SrPdAuSi2 (I-4m2), -2.4% uniaxial strain along [110] | r2SCAN (remark: without LO-TO splitting) | highest zone-center phonon: 339 cm⁻¹
Pd8Te (I4/mmm), +1% uniaxial strain along [001] | r2SCAN (remark: without LO-TO splitting) | highest zone-center phonon: 184 cm⁻¹
Sc₃Au₂Pt (P4/mmm) | SevenNet-0 (machine-learned potential) (remark: without LO-TO splitting) | highest zone-center phonon: 152 cm⁻¹
Cs₂InBiIBr₅ (P1) | PET-OMat-S (machine-learned potential) (remark: without LO-TO splitting) | highest zone-center phonon: 141 cm⁻¹
SrGaAlS₄ (P4/nbm) | r2SCAN (remark: without LO-TO splitting) | highest zone-center phonon: 488 cm⁻¹
W₄GaC₂As (P6̄m2) | PBEsol (remark: without LO-TO splitting) | highest zone-center phonon: 647 cm⁻¹
InCrO₂ (R3̄m) | PBEsol (remark: without LO-TO splitting) | highest zone-center phonon: 507 cm⁻¹
RhSi₂ (Fm3̄m) | PBEsol (remark: without LO-TO splitting) | highest zone-center phonon: 292 cm⁻¹
Ge₃Pb₅ (R3m) | PBEsol (remark: without LO-TO splitting) | highest zone-center phonon: 194 cm⁻¹
strontium hexafluoroplumbate (R3̄m) | PET-MAD-S 1.6+D3(BJ) (machine-learned potential) (remark: without LO-TO splitting) | highest zone-center phonon: 551 cm⁻¹
Ga₃AlN₃As (P3m1) | r2SCAN (remark: without LO-TO splitting) | highest zone-center phonon: 725 cm⁻¹
La₃ScO (Pm3̄m) | PET-OMAD-S (machine-learned potential) (remark: without LO-TO splitting) | highest zone-center phonon: 260 cm⁻¹